Computed values

| crystal | space group | system | functional | remark | result |
|---|---|---|---|---|---|
| Ag3FeF7 | Cmmm | neutral vacancy on the F sublattice (VF) (4-fold site), supercell of 33 atoms | rMS-RPBEl | not the ground state | total magnetization of the cell 13 Bohr magnetons; largest atomic spin magnetic moment 4.223 Bohr magnetons |
| NiScLaP2 | P6_3mc | (10-10) face, 13.8 Å thick film | r2SCAN | - | density of states within about 0.2 eV of the Fermi energy 0.388 states/eV per atom |
| NbTa2P | Cmcm | (0 1 0) face, 9.6 Å thick film | mBEEF | doubtful: it includes the strain energy of another functional's geometry | specific surface energy 2.63 J/m^2 |
| CdAg2P2S6 | - | neutral P-on-S antisite defect (PS) in a sheet, supercell of 33 atoms | r²SCAN+D4 | doubtful | valence band maximum below the vacuum level 5.89 eV |
| FeBe12 | I4/mmm | - | LDA | - | density of states within about 0.4 eV of the Fermi energy 0.213 states/eV per atom |
| SnRu2Zr | Fm-3m | neutral Ru-on-Sn antisite defect (RuSn), 32-atom supercell, elemental reference states | PET-OMAD-S (machine-learned potential) | - | defect formation enthalpy ΔHf 3.31 eV |
| Hf2TiSnS4Se4 | C2/m | - | SOGGA | - | density of states within about 0.4 eV of the Fermi energy 0.209 states/eV per atom |
| InB4PSb4 | I-4 | neutral In interstitial (In_i), 30-atom supercell, elemental reference states | LDA | doubtful: it includes the strain energy of another functional's geometry | defect formation enthalpy ΔHf 3.82 eV |